Simulation summary

1. wurtzite-type AlN with strontium substituted on 8.33% and tin on 8.33% of the cation sites, 0 GPa, one Al40Sr4Sn4N48 quasirandom supercell, spatially uniform +P to −P switching through P6_3/mmc: LDA (remark: the same calculation in r2SCAN+rVV10 missed its lab check; real films switch at far lower fields) forward-switching intrinsic Ec, from the steepest gradient of the energy–polarization path 29.7 MV/cm, ideal coercive field from the steepest point of the switching energy profile, backward 28.5 MV/cm
2. wurtzite-type AlN with strontium substituted on 8.33% and hafnium on 8.33% of the cation sites, 0 GPa, one Al40Sr4Hf4N48 quasirandom supercell, spatially uniform +P to −P switching through P6_3/mmc: r2SCAN (remark: the same calculation in r2SCAN+rVV10 missed its lab check; real films switch at far lower fields) forward-switching intrinsic Ec, from the steepest gradient of the energy–polarization path 35.2 MV/cm, ideal coercive field from the steepest point of the switching energy profile, backward 28.8 MV/cm
3. wurtzite-type AlN with magnesium substituted on 8.33% and silicon on 8.33% of the cation sites, (0001) film, +2% biaxial strain, Al40Mg4Si4N48 SQS cell, homogeneous polarization switching via the h-BN-like structure: PBEsol (remark: the same calculation in r2SCAN+rVV10 missed its lab check; real films switch at far lower fields) forward-switching intrinsic Ec, from the steepest gradient of the energy–polarization path 26.0 MV/cm, ideal coercive field from the steepest point of the switching energy profile, backward 26.0 MV/cm
4. polar orthorhombic (Pca21) Hf0.5Zr0.5O2 with Tm on 6.25% of the cation sites and compensating vacancies on 1.56% of the O sites, stress-free, one quasi-random Hf15Zr15Tm2O63 cell, uniform polarization reversal through the tetragonal structure: PBEsol (remark: the same calculation in r2SCAN+rVV10 missed its lab check; real films switch at far lower fields) forward-switching intrinsic Ec, from the steepest gradient of the energy–polarization path 10.2 MV/cm, ideal coercive field from the steepest point of the switching energy profile, backward 8.8 MV/cm